- amorphous In-Ga oxide (In:Ga = 1:5), In atom (bonded to 6 O at 2.11 to 2.23 Å), defect-free, quenched sample 3: r2SCAN with semicore states (remark: such values missed their lab check, which had only other elements; a learned potential made the glass) ¹¹⁵In C_Q -79 MHz
- a-In–Ga–Zn–O with cation ratio In:Ga:Zn = 10:1:1, In atom (bonded to 6 O; 3.28 Å from the defect) at an O vacancy holding one H (charge -1; as H on metal; the missing O was bonded to 4 In; nearest metals In at 2.0 Å, In at 2.0 Å, In at 2.5 Å, In at 2.5 Å and Zn at 3.4 Å): r2SCAN (remark: such values missed their lab check, which had only other elements; a learned potential made the glass; it may ionize in a larger cell; metals trap two of the electrons, and in HSE06 such forms are almost never as stable as charge +1) ¹¹⁵In C_Q 178 MHz, EFG tensor asymmetry 0.52
- a-In–Ga–Zn–O with cation ratio In:Ga:Zn = 3:1:1, In atom (bonded to 5 O; 3.75 Å from the defect) at interstitial H (charge +1; as a hydroxyl; nearest metals Ga at 2.4 Å, Zn at 2.4 Å, Zn at 2.7 Å, In at 3.0 Å and In at 3.2 Å): HSE06 on r2SCAN geometries (remark: such values missed their lab check, which had only other elements; a learned potential made the glass) ¹¹⁵In C_Q -147 MHz
- amorphous InGaO_x (In/Ga = 1/1), In atom (with a share of the trapped electrons; neighbours O at 2.11, 2.12, 2.25 and 2.26 Å; nearest metal Ga at 2.67 Å; 3.15 Å from the defect) at interstitial H (charge -1; as a hydroxyl; nearest metals Ga at 2.3 Å, Ga at 2.5 Å, In at 2.5 Å, In at 3.2 Å and In at 3.2 Å): r2SCAN (remark: such values missed their lab check, which had only other elements; a learned potential made the glass; metals trap two of the electrons, and in HSE06 such forms are almost never as stable as charge +1; includes a lasting rearrangement of the glass) ¹¹⁵In C_Q 337 MHz, EFG tensor asymmetry 0.28
- amorphous In-Ga-Zn oxide (In:Ga:Zn = 2:1:2), In atom (bonded to 6 O; 3.86 Å from the defect) at interstitial H (charge -1; as a hydroxyl; nearest metals Zn at 2.6 Å, Zn at 2.7 Å, In at 2.7 Å, Ga at 3.0 Å and Zn at 3.2 Å): HSE06 on r2SCAN geometries (remark: such values missed their lab check, which had only other elements; a learned potential made the glass; it may ionize in a larger cell; metals trap two of the electrons, and in HSE06 such forms are almost never as stable as charge +1; includes a lasting rearrangement of the glass) ¹¹⁵In C_Q 126 MHz
- amorphous In-Ga oxide (In:Ga = 3:1), In atom (bonded to 5 O at 2.06 to 2.16 Å) (the higher in coupling of 2 such), defect-free, quenched sample 7: LAK on r2SCAN geometries (remark: such values missed their lab check, which had only other elements; a learned potential made the glass) ¹¹⁵In C_Q 286 MHz
- a-In–Ga–Zn–O with cation ratio In:Ga:Zn = 2:3:1, In atom (bonded to 7 O at 2.12 to 2.52 Å), pristine structure from quench run 8: LAK on r2SCAN geometries (remark: such values missed their lab check, which had only other elements; a learned potential made the glass) ¹¹⁵In C_Q 144 MHz
- amorphous In-Ga-Zn oxide (In:Ga:Zn = 3:2:1), In atom (bonded to 5 O; to 6 O without the defect; 3.83 Å from the defect) at an O vacancy (charge 0; the missing O was bonded to 1 In and 2 Ga; nearest metals In at 1.7 Å, Ga at 1.8 Å, Ga at 2.6 Å, Ga at 3.1 Å and In at 3.8 Å): HSE06 on r2SCAN geometries (remark: such values missed their lab check, which had only other elements; a learned potential made the glass) ¹¹⁵In C_Q -148 MHz
- a-In–Ga–Zn–O with cation ratio In:Ga:Zn = 5:1:3, In atom (bonded to 5 O at 2.06 to 2.25 Å), pristine structure from quench run 6: r2SCAN with semicore states (remark: such values missed their lab check, which had only other elements; a learned potential made the glass) ¹¹⁵In C_Q -138 MHz
- amorphous InZnO_x (In/Zn = 2/1), In atom (bonded to 5 O at 2.10 to 2.19 Å), pristine structure from quench run 3: r2SCAN with semicore states (remark: such values missed their lab check, which had only other elements; a learned potential made the glass) ¹¹⁵In C_Q -221 MHz
- amorphous In-Ga oxide (In:Ga = 2:1), In atom (bonded to 6 O; 1.81 Å from the defect) at an O vacancy (charge +2; the missing O was bonded to 2 In and 2 Ga; nearest metals In at 1.8 Å, Ga at 2.1 Å, In at 2.2 Å, Ga at 2.6 Å and Ga at 3.4 Å): r2SCAN (remark: such values missed their lab check, which had only other elements; a learned potential made the glass; includes a lasting rearrangement of the glass) ¹¹⁵In C_Q 157 MHz, EFG tensor asymmetry 0.26
- low-density amorphous InGaZnO<sub>4</sub> (5.53 g/cm³), In atom (bonded to 5 O; 3.69 Å from the defect) at two interstitial H from a split H2 (charge 0; as one H on metal and a hydroxyl; the metals nearest to either H are Zn at 1.7 Å, Zn at 1.7 Å, Zn at 2.3 Å, Ga at 2.4 Å and Ga at 2.6 Å): LAK on r2SCAN geometries (remark: such values missed their lab check, which had only other elements; a learned potential made the glass) ¹¹⁵In C_Q 158 MHz
- amorphous-phase In<sub>2</sub>O<sub>3</sub>, In atom (bonded to 6 O at 2.10 to 2.33 Å), pristine structure from quench run 5: r2SCAN with semicore states (remark: such values missed their lab check, which had only other elements; a learned potential made the glass) ¹¹⁵In C_Q 214 MHz
- amorphous InZnO_x (In/Zn = 1/1), In atom (bonded to 5 O; 3.98 Å from the defect) at an O vacancy (charge +2; the missing O was bonded to 4 In; nearest metals In at 2.2 Å, In at 2.3 Å, In at 2.4 Å, In at 2.8 Å and Zn at 3.2 Å): LAK on r2SCAN geometries (remark: such values missed their lab check, which had only other elements; a learned potential made the glass) ¹¹⁵In C_Q 221 MHz
- amorphous InZnO_x (In/Zn = 5/1), In atom (bonded to 6 O at 2.08 to 2.33 Å), pristine structure from quench run 6: LAK on r2SCAN geometries (remark: such values missed their lab check, which had only other elements; a learned potential made the glass) ¹¹⁵In C_Q -183 MHz
- amorphous InZnO_x (In/Zn = 1/2), In atom (bonded to 5 O; 3.57 Å from the defect) at an O vacancy holding one H (charge -1; as H on metal; the missing O was bonded to 2 In and 2 Zn; nearest metals Zn at 1.9 Å, In at 2.1 Å, Zn at 2.4 Å, In at 2.5 Å and Zn at 2.9 Å): r2SCAN (remark: such values missed their lab check, which had only other elements; a learned potential made the glass; it may ionize in a larger cell; metals trap two of the electrons, and in HSE06 such forms are almost never as stable as charge +1; includes a lasting rearrangement of the glass; the sign means little, as η is near 1) ¹¹⁵In C_Q 185 MHz, EFG tensor asymmetry 0.96